Calculated properties

hydroxylated monoclinic HfO2(-111), with 2.3 terminal OH and 2.3 bridging OH per nm², then modified (OH replaced by Cl: 0.8 per nm²), recoil ejection of Cl from the surface, 1.31 nm² slab at 0 K, outermost Cl launched along the outward normal, 3 bonds to substrate Hf by HSE06 on r2SCAN geometries (remark: not checked against measurements) -> unrelaxed removal energy of neutral Cl (all atoms fixed) 5.41 eV
one Li interstitial in FSG (SiOF) with 7% F, EF at midgap by PBEsol on r2SCAN geometries (remark: not checked against measurements; the glass is a bond-switching model) -> energetically favoured charge state 1 e
one Pd atom on free-standing monolayer 1H-MoS2 with two S vacancies, one in each face and as close as they can be, at 2% biaxial tension by RPBE on r2SCAN+rVV10 geometries (remark: not checked against measurements) -> ΔE‡ for passage through the sheet, relative to the landing site 2.87 eV
amorphous SiO2 with 4.1 OH per 100 Å² of surface, reaction [C4H7O2]* + Ru(tmm)(CO)3 → [C4H7O2]Ru(tmm)(CO)2* + CO (Ru(tmm)(CO)3 = tricarbonyl(trimethylenemethane)ruthenium) at a full inhibitor layer of butanoic acid (bound by nPrCOOH + OH* → C4H7O2* + H2O; 3.4 per nm²), lateral cell area 1.45 nm², under 10 Pa of gas by transition-state theory on r2SCAN+rVV10 (remark: not checked against measurements; an unconfirmed saddle; one patch of a glass that a learned potential made; the slab has a lower form; with estimated vibrations) -> log10 of the pre-exponential factor for the reaction from the adsorbed state in s⁻¹ at 250 °C 11.9, common logarithm of the forward reaction rate coefficient (per second, from the adsorbed state) at 250 °C -7.3
gaseous GeO(OH)2, name: dihydroxooxogermanium by ωB97X-D3(BJ) -> Ge Hirshfeld charge 0.68 e, Hirshfeld net atomic charge of the lone O substituent at the central Ge -0.47 e, Hirshfeld charge on each OH ligand -0.11 e
Ge-doped zinc-blende Al0.67Sc0.33N (18.8% of cation sites) with 6.25% compensating cation vacancies, cell and ions relaxed to zero stress, single Al20Sc16Ge9N48 SQS cell by r2SCAN+rVV10 (remark: not checked against measurements) -> energy referenced to the wurtzite polymorph 97.3 meV per formula unit
wurtzite AlN co-doped with Ca (8.33% of cation sites) and Ti (8.33% of cation sites), (0001) film, -1% biaxial strain, one Al40Ca4Ti4N48 SQS by DFT (PBEsol) (remark: not checked against measurements) -> cell length a 3.155 Å, c 5.061 Å
Si(100)-(2×1):Cl with one Cl per dimer atom, reaction MoO2Cl2 → MoO2Cl2(Cl)* (in which the surface's Si-Cl bond parts, with what it took from the surface in brackets), lateral cell area 1.18 nm², under 10 Pa of gas by transition-state theory on rev-vdW-DF2//r2SCAN+rVV10 (remark: this method missed its lab check on sticking probabilities; the product can fall back, so it assumes a further step that takes 1 s) -> base-10 logarithm of the per-site net rate in s⁻¹ at 150 °C, assuming no competing reactions -10.4, base-10 logarithm of the per-site net rate in s⁻¹ at 250 °C, assuming no competing reactions -11.1, base-10 logarithm of the per-site net rate in s⁻¹ at 350 °C, assuming no competing reactions -11.6, base-10 logarithm of the per-site net rate in s⁻¹ at 450 °C, assuming no competing reactions -11.9
transition state for gas-phase ligand exchange between WOF4 and BH3 to give WH(O)F3 and BH2F, step 2 of the 2-step singlet mechanism by ωB97X-D3(BJ) -> magnitude of ν_imag 86 1/cm, Hirshfeld charge of the first reactant fragment -0.09 e
Ca5Pb3 (P63/mcm), cell and coordinates from the r²SCAN meta-GGA by LAK + Boltzmann transport with a constant relaxation time (remark: the same calculation in r2SCAN missed its lab check on Hall coefficients for a constant mean free path; so anisotropic that a polycrystal's value can lie far from the mean) -> low-field Hall coefficient R0 for H ∥ a at T = 295 K -2.75 ×10⁻¹⁰ m³/C, ordinary weak-field Hall coefficient at 295 K with the field along the c axis (negative for electron-like carriers) -23.9 ×10⁻¹⁰ m³/C, orientationally averaged weak-field ordinary Hall coefficient at 295 K -9.81 ×10⁻¹⁰ m³/C
gas-phase dissociative ionization e⁻ + Mo(NtBu)Br → MoBr⁺ + NtBu + 2 e⁻ by ωB97M-V//ωB97X-D3(BJ) (remark: not checked against measurements) -> thermodynamic energy threshold E_thr at 0 K 12.39 eV
regular Si-Si bond near the Si(001)/SiO2 interface (nitrided SiO2), 1.2 Å into the Si from interface 1, total charge 0, reaction: Si-Si + HCl → Si-Cl + H-Si by r2SCAN meta-GGA (remark: one path at one site in one model; not checked against measurements) -> total-energy change from initial to final state 0.00 eV